Calculated properties

phenol adsorbed on hydroxylated monoclinic ZrO2(-111), with 4.5 bridging OH per nm², coverage 0.75 × 10¹⁴ cm⁻², molecular state | r2SCAN+rVV10 (remark: at best metastable, as a reacted form is lower in r2SCAN+rVV10; a bond of the surface opens) | shortest interfacial O-Zr bond, adsorbate O to substrate Zr 2.42 angstrom | shortest H···O hydrogen-bond distance in O-H···O, adsorbate as donor 1.50 angstrom | largest-magnitude change in O-H bond length on adsorption (signed) 0.080 angstrom